DFT results

formula, case, functional, remark, result
the reaction HCOOH* → HCOO* + H* on Ru(0001) precovered with 1.3 chd per nm², "1.59 nm² cell, chd: 1,3-cyclohexadiene", harmonic transition-state theory on r2SCAN+rVV10//rev-vdW-DF2, the same calculation in rev-vdW-DF2 missed its lab check on clean surfaces' barriers; the search may have missed a lower arrangement of the layer, "log10 of the forward rate constant in s⁻¹ (200 °C) 12.8; log10 of the forward rate constant in s⁻¹ (300 °C) 12.9; log10 of the forward rate constant in s⁻¹ (400 °C) 12.9; log10 of the backward rate constant in s⁻¹ (300 °C, per site at unit coverages) 0.7"
reaction Al(CH3)2Cl* → Al(CH3)Cl* + CH3* on Al-terminated Al3Ti(110) whose surface already holds 3.6 N(CH3)2 per nm², 1.4 nm² cell, harmonic transition-state theory on optB88-vdW//rev-vdW-DF2, "the same calculation in rev-vdW-DF2 missed its lab check on clean surfaces' barriers; an adsorbed state may be short-lived; the layer rearranges into a higher form than its reference, and a lower one may exist; no saddle, as the path falls straight to the products; may be too fast, as any rise to the separated fragments isn't counted", log10 of the forward rate constant in s⁻¹ (200 °C) 7.4; log10 of the forward rate constant in s⁻¹ (300 °C) 7.9; log10 of the forward rate constant in s⁻¹ (400 °C) 8.3
reaction Ir(Cp)* → Ir* + (Cp)* on Ir(100), -, harmonic transition-state theory on optB88-vdW//rev-vdW-DF2, the same calculation in rev-vdW-DF2 missed its lab check on barriers; DFT didn't follow the whole path, "log10 of the forward rate constant in s⁻¹ (200 °C) -3.4; log10 of the forward rate constant in s⁻¹ (300 °C) -0.9; log10 of the forward rate constant in s⁻¹ (400 °C) 0.9; log10 of the backward rate constant in s⁻¹ (300 °C, per site at unit coverages) -1.5"
dissociation of Mo(NH2)(PF3)3* into Mo(PF3)3* and NH2* on Mo/N-terminated β-Mo2N(001), -, harmonic transition-state theory on r2SCAN+rVV10//rev-vdW-DF2, the same calculation in rev-vdW-DF2 missed its lab check on barriers, "log10 of the forward rate constant in s⁻¹ (200 °C) 2.6; log10 of the forward rate constant in s⁻¹ (300 °C) 4.5; log10 of the forward rate constant in s⁻¹ (400 °C) 5.8; log10 of the backward rate constant in s⁻¹ (300 °C, per site at unit coverages) 9.5"
bond scission in SiH3CH3* to give CH3* and SiH3* on Si-terminated NiSi2(111) with a pre-existing Cl adlayer of 9.5 atoms per nm², 1.15 nm² cell, harmonic transition-state theory on rev-vdW-DF2, "this method missed its lab check on clean surfaces' barriers; the surface itself rearranges; the barrier may be too high, as the path starts above the reactants' lowest state; the layer rearranges into a higher form than its reference, and a lower one may exist", log10 of the forward rate constant in s⁻¹ (200 °C) -21.2; log10 of the forward rate constant in s⁻¹ (300 °C) -15.6; log10 of the forward rate constant in s⁻¹ (400 °C) -11.7
surface reaction MoCl5_ads → MoCl4_ads + Cl_ads on Mo(321) with 16.2 × 10¹⁴ cm⁻² of preadsorbed B, 1.11 nm² cell, harmonic transition-state theory on RPBE//rev-vdW-DF2, "it may split as it lands; the search may have missed a lower arrangement of the layer; may be too fast, as any rise to the separated fragments isn't counted", log10 of the forward rate constant in s⁻¹ (200 °C) 11.3; log10 of the forward rate constant in s⁻¹ (300 °C) 11.6; log10 of the forward rate constant in s⁻¹ (400 °C) 11.7
loss of CH3CH(CH2)CH3 from Al(CH3CH(CH2)CH3)2(EtCp)* to give Al(CH3CH(CH2)CH3)(EtCp)* and CH3CH(CH2)CH3* on the Al termination of RuAl(100), -, harmonic transition-state theory on rev-vdW-DF2, "this method missed its lab check on barriers; an adsorbate's ring lies on the surface, and has nearly left its metal", log10 of the forward rate constant in s⁻¹ (200 °C) 6.7; log10 of the forward rate constant in s⁻¹ (300 °C) 7.5; log10 of the forward rate constant in s⁻¹ (400 °C) 8.1
the reaction AlCpCl* → Al(Cp)* + Cl* on Al/Ir-terminated IrAl(110), -, harmonic transition-state theory on optB88-vdW//rev-vdW-DF2, "the same calculation in rev-vdW-DF2 missed its lab check on barriers; an adsorbate's ring lies on the surface, and has nearly left its metal", log10 of the forward rate constant in s⁻¹ (200 °C) 4.2; log10 of the forward rate constant in s⁻¹ (300 °C) 6.0; log10 of the forward rate constant in s⁻¹ (400 °C) 7.3
splitting of surface-bound SiH3CH3 into surface-bound SiH2CH3 and H on the Co/Si-terminated (100) face of CoSi already carrying 4.3 PF3 adsorbates per square nanometer, 1.17 nm² cell, harmonic transition-state theory on RPBE//rev-vdW-DF2, -, "log10 of the forward rate constant in s⁻¹ (200 °C) 10.2; log10 of the forward rate constant in s⁻¹ (300 °C) 10.6; log10 of the forward rate constant in s⁻¹ (400 °C) 11.0; log10 of the backward rate constant in s⁻¹ (300 °C, per site at unit coverages) 12.4; log10 of the reaction probability per collision from the gas (300 °C, if the layer doesn't block it) -6.2"
reaction Ta(NH3)Cp(CO)2* → Ta(NH2)Cp(CO)2* + H* on N-terminated ε-TaN(10-11), -, harmonic transition-state theory on optB88-vdW//rev-vdW-DF2, the same calculation in rev-vdW-DF2 missed its lab check on barriers; a bond is so stretched that an adsorbate may be little more than its pieces; a pose with a barely broken bond is lower, log10 of the forward rate constant in s⁻¹ (200 °C) 6.0; log10 of the forward rate constant in s⁻¹ (300 °C) 7.1; log10 of the forward rate constant in s⁻¹ (400 °C) 7.9
"CHCHCHCHCCHCH(ads) → CHCHCCHCHCHC(ads) + H(ads) on NiSi(010) (Ni/Si termination, b < a < c)", -, harmonic transition-state theory on optB88-vdW//rev-vdW-DF2, the same calculation in rev-vdW-DF2 missed its lab check on barriers, log10 of the forward rate constant in s⁻¹ (200 °C) 2.7; log10 of the forward rate constant in s⁻¹ (300 °C) 4.5; log10 of the forward rate constant in s⁻¹ (400 °C) 5.8
reaction Al(CH3CH(CH2)CH3)2(Cp)* → Al(CH3CH(CH2)CH3)(Cp)* + CH3CH(CH2)CH3* on Al-terminated Ni2Al3(10-11), -, harmonic transition-state theory on RPBE//rev-vdW-DF2, "an adsorbate's ring lies on the surface, and has nearly left its metal", log10 of the forward rate constant in s⁻¹ (200 °C) 7.6; log10 of the forward rate constant in s⁻¹ (300 °C) 8.4; log10 of the forward rate constant in s⁻¹ (400 °C) 9.0
oxygen-assisted abstraction Rh(CH2CHCH2)3* + O* → Rh(CH2CHCH2)2(CH2CHCH)* + OH* on Rh(111) precovered with 10.2 O per nm², 1.57 nm² cell, harmonic transition-state theory on optB88-vdW//rev-vdW-DF2, "the same calculation in rev-vdW-DF2 missed its lab check on clean surfaces' barriers; an adsorbed state may be short-lived; may be too fast, as any rise to the separated fragments isn't counted", "log10 of the forward rate constant in s⁻¹ (200 °C, per site at unit coverages) -4.2; log10 of the forward rate constant in s⁻¹ (300 °C, per site at unit coverages) -1.1; log10 of the forward rate constant in s⁻¹ (400 °C, per site at unit coverages) 1.0"
"detachment of PF3 from surface-bound Pt(PF3), with both PF3 and Pt staying adsorbed, on Pt(111)", -, harmonic transition-state theory on r2SCAN+rVV10//rev-vdW-DF2, the same calculation in rev-vdW-DF2 missed its lab check on barriers, "log10 of the forward rate constant in s⁻¹ (200 °C) 7.7; log10 of the forward rate constant in s⁻¹ (300 °C) 8.6; log10 of the forward rate constant in s⁻¹ (400 °C) 9.1; log10 of the backward rate constant in s⁻¹ (300 °C, per site at unit coverages) 9.4"
reaction Ni(Me-amd)2* → Ni(CH3NC(CH3)NCH2)(Me-amd)* + H* on Al/Ni-terminated NiAl(110) precovered with 2.4 Me-amd per nm², "1.64 nm² cell, Me-amd: N,N'-dimethylacetamidinate", harmonic transition-state theory on rev-vdW-DF2, "this method missed its lab check on clean surfaces' barriers; an adsorbed state may be short-lived; may be too fast, as any rise to the separated fragments isn't counted", log10 of the forward rate constant in s⁻¹ (200 °C) 1.4; log10 of the forward rate constant in s⁻¹ (300 °C) 3.3; log10 of the forward rate constant in s⁻¹ (400 °C) 4.7
"elementary step SiH2Cl2* → SiH2Cl* + Cl* on RuSi(110) (CsCl structure, Ru/Si termination) precovered with 7.2 Cl nm⁻²", 0.97 nm² cell, harmonic transition-state theory on r2SCAN+rVV10//rev-vdW-DF2, "the same calculation in rev-vdW-DF2 missed its lab check on clean surfaces' barriers; the layer rearranges into a higher form than its reference, and a lower one may exist; the saddle has no imaginary mode on a rigid slab; the surface itself rearranges; the saddle is mainly another motion than the bond's breaking", log10 of the forward rate constant in s⁻¹ (200 °C) 3.0; log10 of the forward rate constant in s⁻¹ (300 °C) 4.7; log10 of the forward rate constant in s⁻¹ (400 °C) 5.9
the reaction H2* → 2 H* on Si-terminated MnP-type RhSi(011) (axes b < a < c) precovered with 8.8 Cl per nm², 1.58 nm² cell, harmonic transition-state theory on RPBE//rev-vdW-DF2, "the reactant is unbound in this method, so this means little", log10 of the forward rate constant in s⁻¹ (200 °C) 12.6; log10 of the forward rate constant in s⁻¹ (300 °C) 12.6; log10 of the forward rate constant in s⁻¹ (400 °C) 12.7
SiH3N(CH3)2* → SiH2N(CH3)2* + H* on the Si-terminated Mo3Si(110) surface with 3.7 PF3/nm² preadsorbed, 1.35 nm² cell, harmonic transition-state theory on rev-vdW-DF2, "this method missed its lab check on clean surfaces' barriers; the layer rearranges into a higher form than its reference, and a lower one may exist; may be too fast, as any rise to the separated fragments isn't counted", "log10 of the forward rate constant in s⁻¹ (200 °C) 12.3; log10 of the forward rate constant in s⁻¹ (300 °C) 12.5; log10 of the forward rate constant in s⁻¹ (400 °C) 12.6; log10 of the reaction probability per collision from the gas (300 °C, if the layer doesn't block it) 0.0"
reaction NiCl2* + B* → NiCl* + BCl* on the Ni(111) surface, -, harmonic transition-state theory on RPBE//rev-vdW-DF2, "the saddle is only one stage's, and another may be higher; a lower path, on which other bonds change too, may exist; DFT didn't follow the whole path", "log10 of the forward rate constant in s⁻¹ (200 °C, per site at unit coverages) 8.1; log10 of the forward rate constant in s⁻¹ (300 °C, per site at unit coverages) 8.9; log10 of the forward rate constant in s⁻¹ (400 °C, per site at unit coverages) 9.4; log10 of the backward rate constant in s⁻¹ (300 °C, per site at unit coverages) 2.3"
reaction AlH2(Me-amd)* → AlH2* + Me-amd* on Al/Cu-terminated η2-CuAl(001) (axes b < c < a), "Me-amd: N,N'-dimethylacetamidinate", harmonic transition-state theory on optB88-vdW//rev-vdW-DF2, the same calculation in rev-vdW-DF2 missed its lab check on barriers, "log10 of the forward rate constant in s⁻¹ (200 °C) 9.4; log10 of the forward rate constant in s⁻¹ (300 °C) 10.3; log10 of the forward rate constant in s⁻¹ (400 °C) 10.9; log10 of the backward rate constant in s⁻¹ (300 °C, per site at unit coverages) 8.5; log10 of the reaction probability per collision from the gas (300 °C) 0.0"
reaction Co(Me-amd)2* → Co(Me-amd)* + Me-amd* on Co(0001), "Me-amd: N,N'-dimethylacetamidinate", harmonic transition-state theory on rev-vdW-DF2, this method missed its lab check on barriers, "log10 of the forward rate constant in s⁻¹ (200 °C) 4.1; log10 of the forward rate constant in s⁻¹ (300 °C) 5.9; log10 of the forward rate constant in s⁻¹ (400 °C) 7.2; log10 of the backward rate constant in s⁻¹ (300 °C, per site at unit coverages) 5.1; log10 of the reaction probability per collision from the gas (300 °C) 0.0"
the reaction CH3OH* → CH3* + OH* on Al/Cu-terminated θ-CuAl2(101), -, harmonic transition-state theory on optB88-vdW//rev-vdW-DF2, the same calculation in rev-vdW-DF2 missed its lab check on barriers, "log10 of the forward rate constant in s⁻¹ (200 °C) 2.1; log10 of the forward rate constant in s⁻¹ (300 °C) 4.0; log10 of the forward rate constant in s⁻¹ (400 °C) 5.3; log10 of the backward rate constant in s⁻¹ (300 °C, per site at unit coverages) -9.8; log10 of the reaction probability per collision from the gas (300 °C) -6.0"
reaction HCl* → Cl* + H* on Si-terminated CoSi2(111) precovered with 5.4 N per nm², 1.12 nm² cell, harmonic transition-state theory on r2SCAN+rVV10//rev-vdW-DF2, "the same calculation in rev-vdW-DF2 missed its lab check on clean surfaces' barriers; the surface itself rearranges; the layer rearranges into a lower form than its reference; an adsorbed state may be short-lived; only a state on top of the layer, and a chemisorbed one may have been missed; counts from the reactant's rearranged layer; may include a further rebuilding of the surface; the layer is metastable", log10 of the forward rate constant in s⁻¹ (200 °C) 11.2; log10 of the forward rate constant in s⁻¹ (300 °C) 11.3; log10 of the forward rate constant in s⁻¹ (400 °C) 11.4
reaction Zr(CH3O)(MeCp)2(CH3)* → Zr(CH3O)(MeCp)(CH3)* + (MeCp)* on Si-terminated ZrSi2(021) (axes c < a < b), -, harmonic transition-state theory on RPBE//rev-vdW-DF2, the saddle is mainly another motion than the bond's breaking, "log10 of the forward rate constant in s⁻¹ (200 °C) -14.6; log10 of the forward rate constant in s⁻¹ (300 °C) -10.1; log10 of the forward rate constant in s⁻¹ (400 °C) -6.8; log10 of the backward rate constant in s⁻¹ (300 °C, per site at unit coverages) -8.5; log10 of the reaction probability per collision from the gas (300 °C) -30.7"